Calculated properties

| Compound | Symmetry | Method | Result |
|---|---|---|---|
| Ga2Pd | Fm-3m | r2SCAN | plasma energy ħω_p 8.73 eV; Fermi-surface rms average of vF 12.0 ×10⁵ m/s; ρλ 7.87 ×10⁻¹⁶ Ω m² |
| AlB4V | Immm | r2SCAN | plasma energy ħω_p 3.47 eV; Fermi-surface rms average of vF 4.20 ×10⁵ m/s; ρλ 18.2 ×10⁻¹⁶ Ω m²; minimum plasma frequency 3.23 eV; maximum plasma frequency 3.59 eV; ρλ along the most favorable axis 17.8 ×10⁻¹⁶ Ω m² |